Q: What does a collision-limit estimate on PBE0-D3(BJ) give for the gas-phase reaction ReI6 → ReI5 + I (remark: not checked against measurements; the functionals disagree widely; a species has a lower, rearranged form)?
A: The log10 of an upper bound on the high-pressure rate constant in s⁻¹ (200 °C) is 12.3.

Q: What does GGA-PBEsol give for the band of the bend of AsH bonded to Al and C (the higher in wavenumber of 2 such; one mode per cell) at the reacting site after the step AsH2C(CH3)3(g) → AsHC(CH3)3* + H* (at two bonded surface atoms (bare Al and bare As)) on clean AlAs(110) (1.4 nm² supercell) (remark: not checked against measurements; the product may have lower forms)?
A: The infrared intensity (per cell, field normal to the surface) is 4.3 km/mol.

Q: What does rev-vdW-DF2 on r2SCAN+rVV10 geometries give for one W atom on free-standing graphene with a single C vacancy under 6% biaxial tensile strain (remark: not checked against measurements; leaving the opening costs more)?
A: The barrier to pass through the sheet from where it lands is 1.71 eV.

Q: What does PBEsol + transition-state theory with r2SCAN vibrations give for the Mo adatom on bcc Mo(321) (ideal cut) (remark: the same calculation in r2SCAN missed its lab check)?
A: The log10 of the defect's own diffusion coefficient in cm²/s at 300 °C (along [-111]) is -8.1, the log10 of the surface mass-transport diffusivity δD in cm³/s at 100 °C (along [-111]) is -27.2, the log10 of the surface mass-transport diffusivity δD in cm³/s at 300 °C (along [-111]) is -21.1 and the log10 of the surface mass-transport diffusivity δD in cm³/s at 400 °C (along [-111]) is -19.4.